DFT-HSE06 gives TiTaC [P31m, no. 157] a calculated band gap of 0.00 eV.

DFT-r2SCAN gives SnMgPb2S4 [Pmm2, no. 25] (cell parameters taken from Pb2CdSnS4) a mean distance to the nearest neighbour of 2.802 Å and a mean distance from the Mg site to its 6 nearest neighbours of 2.783 Å.

SevenNet-0 (machine-learned potential) predicts that Zr2N2Se [P63/mmc] (at 8 GPa) has a lowest optical phonon at the zone centre (negative if imaginary) of 60.56 cm⁻¹.

DFT-PBEsol predicts that AlMgZr2 [Pmmm, no. 47] (cell parameters taken from Zr2ZnAl) has a phonon-limited resistivity at 300 K of 26.0 μΩ cm.